First-principles data

Task: estimate the r2SCAN+D4 result for La2PI2 in P-3m1.
Answer: elongation of the equilibrium shape 1, flatness of the equilibrium shape 6.01, share of the equilibrium shape on its main form of face 73 % and formation energy of a 5 nm particle -1.751 eV per atom

Task: estimate the r2SCAN+rVV10 result for WAlGe in P3212.
Answer: elongation of the equilibrium shape 1.12, flatness of the equilibrium shape 1, mean surface energy of the equilibrium shape 2.23 J/m², formation energy of a 5 nm particle 0.170 eV per atom and sphericity of the equilibrium shape 0.96

Task: estimate the r2SCAN+rVV10 result for H2Y3 in P63/mmc.
Answer: elongation of the equilibrium shape 1.07, flatness of the equilibrium shape 1, mean surface energy of the equilibrium shape 1.23 J/m², formation energy of a 5 nm particle -0.276 eV per atom and sphericity of the equilibrium shape 0.94

Task: estimate the r²SCAN result for N2Sc3Si in P63/mmc.
Answer: elongation of the equilibrium shape 1.64, flatness of the equilibrium shape 1, share of the equilibrium shape on its main form of face 56 %, mean surface energy of the equilibrium shape 1.636 J/m², formation energy of a 5 nm particle -1.458 eV per atom and sphericity of the equilibrium shape 0.91

Task: estimate the r²SCAN result for CoIn4 in P4/mmm.
Answer: elongation of the equilibrium shape 1, flatness of the equilibrium shape 1.352, mean surface energy of the equilibrium shape 0.69 J/m², formation energy of a 5 nm particle 0.185 eV per atom and sphericity of the equilibrium shape 0.94

Task: estimate the r2SCAN+rVV10 result for Pr4SbTe3 in I4/mmm.
Answer: elongation of the equilibrium shape 1.05, flatness of the equilibrium shape 1, mean surface energy of the equilibrium shape 0.62 J/m², formation energy of a 5 nm particle -1.482 eV per atom and sphericity of the equilibrium shape 0.82

Task: estimate the r2SCAN+rVV10 result for ordered Ba1.5Ca0.5Ge in Ibam.
Answer: elongation of the equilibrium shape 1.08, flatness of the equilibrium shape 1.013, share of the equilibrium shape on its main form of face 73 %, mean surface energy of the equilibrium shape 0.58 J/m², formation energy of a 5 nm particle -0.473 eV per atom and sphericity of the equilibrium shape 0.92

Task: estimate the r2SCAN+rVV10 result for BaSb2Sn in I4/mcm.
Answer: elongation of the equilibrium shape 1.06, flatness of the equilibrium shape 1, mean surface energy of the equilibrium shape 0.57 J/m², formation energy of a 5 nm particle -0.525 eV per atom and sphericity of the equilibrium shape 0.97

Q: What does r²SCAN give for Bi2CaMn2 in P-3m1 (remark: with most of the surface rearranged)?
A: The elongation of the equilibrium shape is 1.34, the flatness of the equilibrium shape is 1, the share of the equilibrium shape on its main form of face is 99 %, the mean surface energy of the equilibrium shape is 0.42 J/m², the formation energy of a 5 nm particle is -0.309 eV per atom and the sphericity of the equilibrium shape is 0.80.

Q: What does r²SCAN give for N2WZr in Pnma?
A: The elongation of the equilibrium shape is 1.02, the flatness of the equilibrium shape is 1.09, the share of the equilibrium shape on its main form of face is 43 %, the mean surface energy of the equilibrium shape is 2.002 J/m², the formation energy of a 5 nm particle is -1.009 eV per atom and the sphericity of the equilibrium shape is 0.94.

Q: What does r²SCAN give for MgO4Te in P21/c?
A: The elongation of the equilibrium shape is 1.48, the flatness of the equilibrium shape is 1.03, the share of the equilibrium shape on its main form of face is 38 %, the mean surface energy of the equilibrium shape is 1.289 J/m², the formation energy of a 5 nm particle is -1.657 eV per atom and the sphericity of the equilibrium shape is 0.92.

Task: estimate the r2SCAN+rVV10 result for BY in R-3m.
Answer: elongation of the equilibrium shape 1, flatness of the equilibrium shape 1.29, share of the equilibrium shape on its main form of face 31 %, mean surface energy of the equilibrium shape 1.31 J/m², formation energy of a 5 nm particle -0.254 eV per atom and sphericity of the equilibrium shape 0.95

Q: What does r2SCAN+rVV10 give for In9Ir4Sc11 in Cmmm?
A: The elongation of the equilibrium shape is 1, the flatness of the equilibrium shape is 1.02, the share of the equilibrium shape on its main form of face is 31 %, the mean surface energy of the equilibrium shape is 1.51 J/m², the formation energy of a 5 nm particle is -0.516 eV per atom and the sphericity of the equilibrium shape is 0.95.

Task: estimate the r²SCAN result for AsCoV in Pnma.
Answer: elongation of the equilibrium shape 1.05, flatness of the equilibrium shape 1.1, share of the equilibrium shape on its main form of face 28 %, mean surface energy of the equilibrium shape 1.76 J/m², formation energy of a 5 nm particle -0.264 eV per atom and sphericity of the equilibrium shape 0.94

Task: estimate the r2SCAN+rVV10 result for GaNbSi in Cmcm.
Answer: elongation of the equilibrium shape 1.1, flatness of the equilibrium shape 1, share of the equilibrium shape on its main form of face 23 %, mean surface energy of the equilibrium shape 2.08 J/m², formation energy of a 5 nm particle -0.254 eV per atom and sphericity of the equilibrium shape 0.96

Task: estimate the r²SCAN result for Co2Pb3Ru in Pmma.
Answer: elongation of the equilibrium shape 1.04, flatness of the equilibrium shape 1.21, share of the equilibrium shape on its main form of face 36 %, mean surface energy of the equilibrium shape 0.696 J/m², formation energy of a 5 nm particle 0.458 eV per atom and sphericity of the equilibrium shape 0.94

Task: estimate the r²SCAN result for C2Hf2Nb in C2/m.
Answer: elongation of the equilibrium shape 1.09, flatness of the equilibrium shape 1.044, share of the equilibrium shape on its main form of face 30 %, mean surface energy of the equilibrium shape 2.14 J/m², formation energy of a 5 nm particle -0.520 eV per atom and sphericity of the equilibrium shape 0.87

Task: estimate the r2SCAN+D4 result for CdC2N2H10Cl4 in P21/c.
Answer: elongation of the equilibrium shape 1.42, flatness of the equilibrium shape 1.067, share of the equilibrium shape on its main form of face 34 %, mean surface energy of the equilibrium shape 0.29 J/m², formation energy of a 5 nm particle -0.612 eV per atom and sphericity of the equilibrium shape 0.89

Q: What does r2SCAN+rVV10 give for AsBiIn2 in P-4m2?
A: The elongation of the equilibrium shape is 1.01, the flatness of the equilibrium shape is 1, the share of the equilibrium shape on its main form of face is 63 %, the mean surface energy of the equilibrium shape is 0.495 J/m², the formation energy of a 5 nm particle is -0.024 eV per atom and the sphericity of the equilibrium shape is 0.93.

Task: estimate the r²SCAN result for magnesium pyrosulfate in P-1.
Answer: elongation of the equilibrium shape 1.38, flatness of the equilibrium shape 1.29, share of the equilibrium shape on its main form of face 37 %, mean surface energy of the equilibrium shape 0.35 J/m², formation energy of a 5 nm particle -1.751 eV per atom and sphericity of the equilibrium shape 0.837

Q: What does r2SCAN+U give for MnSiO3 in P21/c?
A: The elongation of the equilibrium shape is 1.248, the flatness of the equilibrium shape is 1.22, the share of the equilibrium shape on its main form of face is 54 %, the mean surface energy of the equilibrium shape is 0.95 J/m², the formation energy of a 5 nm particle is -2.612 eV per atom and the sphericity of the equilibrium shape is 0.87.

Q: What does r²SCAN give for iron disilicide in Cmce?
A: The elongation of the equilibrium shape is 1.027, the flatness of the equilibrium shape is 1.04, the share of the equilibrium shape on its main form of face is 35 %, the mean surface energy of the equilibrium shape is 2.05 J/m², the formation energy of a 5 nm particle is -0.079 eV per atom and the sphericity of the equilibrium shape is 0.91.

Task: estimate the r2SCAN+rVV10 result for AsLu4S3 in I4/mmm.
Answer: elongation of the equilibrium shape 1, flatness of the equilibrium shape 1.01, mean surface energy of the equilibrium shape 0.899 J/m², formation energy of a 5 nm particle -1.872 eV per atom and sphericity of the equilibrium shape 0.81

Task: estimate the r2SCAN+rVV10 result for PbSi7 in P-43m.
Answer: elongation of the equilibrium shape 1, flatness of the equilibrium shape 1, share of the equilibrium shape on its main form of face 40 %, mean surface energy of the equilibrium shape 1.25 J/m², formation energy of a 5 nm particle 0.384 eV per atom and sphericity of the equilibrium shape 0.98

Q: What does r2SCAN+rVV10 give for Pd3S in Cmcm?
A: The elongation of the equilibrium shape is 1.07, the flatness of the equilibrium shape is 1.098, the share of the equilibrium shape on its main form of face is 33 %, the mean surface energy of the equilibrium shape is 1.38 J/m², the formation energy of a 5 nm particle is -0.106 eV per atom and the sphericity of the equilibrium shape is 0.97.

Q: What does r²SCAN give for perovskite NaO3W?
A: The elongation of the equilibrium shape is 1, the flatness of the equilibrium shape is 1, the mean surface energy of the equilibrium shape is 1.248 J/m², the formation energy of a 5 nm particle is -2.173 eV per atom and the sphericity of the equilibrium shape is 0.94.

Q: What does r²SCAN give for Bi3Ga3Zr10 in P-62m?
A: The elongation of the equilibrium shape is 1, the flatness of the equilibrium shape is 1.072, the share of the equilibrium shape on its main form of face is 35 %, the mean surface energy of the equilibrium shape is 1.47 J/m², the formation energy of a 5 nm particle is -0.275 eV per atom and the sphericity of the equilibrium shape is 0.96.

Task: estimate the r²SCAN result for HfOsSi in P-62m.
Answer: elongation of the equilibrium shape 1, flatness of the equilibrium shape 1.1, mean surface energy of the equilibrium shape 2.25 J/m², formation energy of a 5 nm particle -0.601 eV per atom and sphericity of the equilibrium shape 0.91

Task: estimate the r2SCAN+rVV10 result for S4Sc4Se in C2/m.
Answer: elongation of the equilibrium shape 1.05, flatness of the equilibrium shape 1.038, share of the equilibrium shape on its main form of face 62 %, mean surface energy of the equilibrium shape 0.71 J/m², formation energy of a 5 nm particle -2.023 eV per atom and sphericity of the equilibrium shape 0.83

Task: estimate the r²SCAN result for Ag3F8 in P21/c.
Answer: elongation of the equilibrium shape 1.04, flatness of the equilibrium shape 1.96, share of the equilibrium shape on its main form of face 46 %, mean surface energy of the equilibrium shape 0.29 J/m² and formation energy of a 5 nm particle -1.189 eV per atom

Q: What does r2SCAN+rVV10 give for cesium tetraperoxotantalate in I-42m?
A: The elongation of the equilibrium shape is 1, the flatness of the equilibrium shape is 1.07, the share of the equilibrium shape on its main form of face is 51 %, the mean surface energy of the equilibrium shape is 0.41 J/m², the formation energy of a 5 nm particle is -1.574 eV per atom and the sphericity of the equilibrium shape is 0.95.

Task: estimate the r²SCAN result for BaLa2O2 in I4/mmm.
Answer: elongation of the equilibrium shape 1, flatness of the equilibrium shape 1.34, mean surface energy of the equilibrium shape 0.455 J/m², formation energy of a 5 nm particle -2.298 eV per atom and sphericity of the equilibrium shape 0.90